Computed values

At the rev-vdW-DF2 level, the band of the Si-O stretch of OH bonded to Si (mixed with the bend of OH bonded to Si; motion of the slab's own bonds; one mode per cell) at the reacting site after the step O-H* + (O)2MoCl3* → (O)3MoCl2* + HCl (earlier: MoCl5 binds at O-H and loses Cl as HCl, then the grafted group loses Cl as HCl to another O-H) on amorphous SiO2 surface with 4.1 OH groups per nm² (lateral cell size 1.5 nm²) (remark: such values missed their lab check in r2SCAN+rVV10; one small patch, and a learned potential made the glass; the product may have lower forms) shows a band position (harmonic approximation) of 1002 cm^-1.
According to HSE06, Ta on W's site next to interstitial H in 2H-WSe2 in P63/mmc (2H polytype, at the measured lattice, charge 0, C2v symmetry, local vibrational mode: the highest of 3) has a harmonic wavenumber ν̃ of 1420 cm^-1.
At the rev-vdW-DF2 level, the band of the skeletal bend at N bonded to two C and two Ir (mixed with the skeletal bend at Ir bonded to 9 Ir and N; the 3rd highest in wavenumber of 3 such; one mode per cell) at the reacting site before the step NMe2* + H* → HNMe2 (earlier: HNMe2 dissociates at a bond to H) on uncovered (111) face of iridium (lateral cell size 1.0 nm²) (remark: such values missed their lab check in r2SCAN+rVV10) shows a band position (harmonic approximation) of 326 cm^-1.
According to HSE06 at r2SCAN's lattice, fluorine at the oxygen position next to a hydrogen interstitial defect (F_O–H_i) in bixbyite scandium(III) oxide (charge -1, C1 symmetry, local vibrational mode: the 2nd highest of 3) has an ω_harm (80-site cell, 1 k-point) of 1303 cm^-1.
At the rev-vdW-DF2 level, the band of the rock of CH3 bonded to Si (4 modes per cell) at the reacting site after the step O-H* + SiMe2(NMe2)2 → O-SiMe2(NMe2)* + HNMe2 on hydroxylated α-Al2O3(0001), with 15.3 bridging OH per nm² (1.4 nm² cell) (remark: such values missed their lab check in r2SCAN+rVV10; the product may have lower forms) shows an intensity-weighted centroid of the harmonic frequencies of 782 cm^-1.
According to rev-vdW-DF2, the band of the umbrella of GeH3 bonded to Si (2 modes per cell) at the reacting site after the step Ge2H6(g) → GeH3* + GeH3* (at two top atoms that face each other across a trough (bare Si and bare Si)) on otherwise H-terminated Si(110) (lateral cell size 1.3 nm²) (remark: the product may have lower forms) has an intensity-weighted centroid of the harmonic frequencies of 747 cm^-1.
At the r2SCAN+rVV10 level, the band of the rock of CH3 bonded to Si (the highest in wavenumber of 3 such; 2 modes per cell) at the reacting site after the step SiMe2(NMe2)2 → SiMe2(NMe2)* + NMe2* on adsorbate-free monoclinic HfO2(-111) (lateral cell size 1.3 nm²) (remark: such values missed their lab check in r2SCAN+rVV10; the product may have lower forms) shows an intensity-weighted centroid of the harmonic frequencies of 836 cm^-1 and a harmonic frequency with H replaced by D of 708 cm^-1.
According to PBEsol at r2SCAN's lattice, fluorine at the carbon position next to magnesium at the silicon position (FC–MgSi) in 4H-carborundum (4H polytype, charge +1, Cs symmetry, local vibrational mode: the only one, mostly of atoms other than the defect's Mg and F) (remark: may depend on the cell's size and k-points; may lie within the host's longitudinal optical band) has a harmonic wavenumber ν̃ of 955 cm^-1.
At the PBEsol level, the band of the bend of OH bonded to Ga and Mo (mixed with the Mo-Cl stretch of Cl bonded to Mo; the lower in wavenumber of 2 such; one mode per cell) at the reacting site after the step O-H* + MoO2Cl2 → O-MoO2Cl* + HCl on amorphous InGaZnO4 surface with 6.9 OH groups per nm² (lateral cell size 1.2 nm²) (remark: such values missed their lab check in r2SCAN+rVV10; one small patch, and a learned potential made the glass; the product may have lower forms; less sure, as it couples to atoms that were held) shows a band position (harmonic approximation) of 416 cm^-1.
According to PBEsol at r2SCAN's lattice, a vacancy of N next to interstitial H in BN in F-43m (charge 0, C3v symmetry, local vibrational mode: the only one, mainly a stretch of B-H) has a harmonic wavenumber ν̃ of 3100 cm^-1.
At the r2SCAN+rVV10 level, the band of the N-N stretch of NH2 bonded to Mo and N (mixed with the wag of NH2 bonded to Mo and N; one mode per cell) at the reacting site after the step N2H4 → NHNH2* + H* (N2H4 dissociates at a bond to H) on Mo(110) covered by half a monolayer of O in 3-fold hollow sites with (2×1) periodicity (lateral cell size 1.1 nm²) (remark: such values missed their lab check in r2SCAN+rVV10; the product may have lower forms) shows a band position (harmonic approximation) of 1001 cm^-1.
According to r2SCAN+rVV10, the band of the Ga-N stretch of NH2 bonded to Ga (mixed with the torsion of NH2 bonded to Ga; 11 modes per cell) on GaN(0001) surface with 75% of the surface Ga sites terminated by NH2 and 25% by NH3 (lateral cell size 1.0 nm²) (remark: the slab has an unscreened polarization field) has an intensity-weighted centroid of the harmonic frequencies of 552 cm^-1 and a harmonic frequency with H replaced by D of 483 cm^-1.
According to rev-vdW-DF2, the band of the symmetric Ru-C stretch of CH bonded to two C and Ru (mixed with the skeletal bend at Ru bonded to five C and N; one mode per cell) at the reacting site after the step N-H* + Ru(EtCp)(dmpd) → N-Ru(EtCp)* + Hdmpd (dmpd = 2,4-dimethylpentadienyl) on β-Si3N4(0001) with surface densities of 6.0 nm⁻² for NH2 and 6.0 nm⁻² for NH (lateral cell size 1.5 nm²) (remark: such values missed their lab check in r2SCAN+rVV10; the product may have lower forms; less sure, as it couples to atoms that were held) has a band position (harmonic approximation) of 407 cm^-1.
At the PBEsol at r2SCAN's lattice level, C on Si's site next to a vacancy of Si in zinc-blende SiGe in F-43m (an ordered alloy, charge +1, Cs symmetry, local vibrational mode: the highest of 3) (remark: the cell may be too small; may depend on the cell's size and k-points) shows a harmonic wavenumber ν̃ of 533 cm^-1.
At the HSE06 at r2SCAN's lattice level, S on As's site next to Sn on Ga's site in zinc-blende GaAs in F-43m (charge 0, C3v symmetry, local vibrational mode: the only one, 2-fold degenerate) (remark: the structure may be metastable in r2SCAN) shows an ω_harm (64-site cell, 1 k-point) of 321 cm^-1.
According to RPBE at r2SCAN's lattice, antisite phosphorus on the gallium sublattice (PGa) in gallium(III) phosphide (charge 0, C3v symmetry, local vibrational mode: the 2nd highest of 3, mostly of atoms other than the defect's P, 2-fold degenerate, in a phonon gap) (remark: its lab check passed, but had no case like this) has an ω_harm (64-site cell, 1 k-point) of 309 cm^-1.
At the RPBE at r2SCAN's lattice level, Y on Al's site next to interstitial H in wurtzite AlN in P63mc (charge -1, Cs symmetry, local vibrational mode: the 2nd highest of 3) shows a harmonic wavenumber ν̃ of 1492 cm^-1.
At the PBEsol at r2SCAN's lattice level, nitrogen at the oxygen position next to nitrogen at the oxygen position (NO–NO) in c-indium sesquioxide (charge +3, C2 symmetry, local vibrational mode: the only one, mainly a stretch of N-N) (remark: its lab check passed, but had no case like this) shows a harmonic wavenumber ν̃ of 1779 cm^-1.
According to PBEsol, the band of the bend of CH bonded to two C and two Ta (mixed with the C-C stretch of CH bonded to two C and two Ta; the 6th highest in wavenumber of 9 such; 3 modes per cell) at the reacting site after the step RuCp2 → Ru(C5H5)* + C5H5* on uncovered (110) face of tantalum (lateral cell size 1.2 nm²) (remark: such values missed their lab check in r2SCAN+rVV10; the product may have lower forms) has an intensity-weighted centroid of the harmonic frequencies of 860 cm^-1.
According to HSE06 at r2SCAN's lattice, nitrogen at the oxygen position next to titanium at the hafnium position (NO–TiHf) in hafnium zirconate in #7 (polar orthorhombic phase, Hf and Zr in alternate (001) planes, charge +3, at a 3-fold site of O, C1 symmetry, local vibrational mode: the only one) (remark: its lab check passed, but had no case like this) has a harmonic wavenumber ν̃ of 1002 cm^-1.
At the PBEsol level, the band of the bend of OH bonded to three La (mixed with the antisymmetric La-O stretch of O bonded to Hf and three La; skeletal bend at La bonded to eight O; the 4th highest in wavenumber of 4 such; one mode per cell) at the reacting site before the step O-H* + O-HfCl3* → (O)2HfCl2* + HCl (earlier: HfCl4 binds at O-H and loses Cl as HCl) on hydroxylated hexagonal La2O3(0001), with 10.0 OH per nm² (1.2 nm² cell) (remark: such values missed their lab check in r2SCAN+rVV10; one of several forms of this termination; less sure, as it couples to atoms that were held) shows a band position (harmonic approximation) of 409 cm^-1.
At the RPBE at r2SCAN's lattice level, silicon at the indium position next to a hydrogen interstitial defect (Si_In–H_i) in indium(III) phosphide (charge 0, C3v symmetry, local vibrational mode: the highest of 7, mainly a stretch of Si-H) shows an ω_harm (64-site cell, 1 k-point) of 1835 cm^-1.
According to rev-vdW-DF2, the band of the torsion of SH bonded to Ge (one mode per cell) at the reacting site after the step S-H* + SiMe3(NMe2) → S-SiMe3* + HNMe2 on Ge(100)-(2×1), with one SH and one H on each dimer, and every SH on the same side of the row (1.3 nm² cell) (remark: the product may have lower forms) has a band position (harmonic approximation) of 343 cm^-1.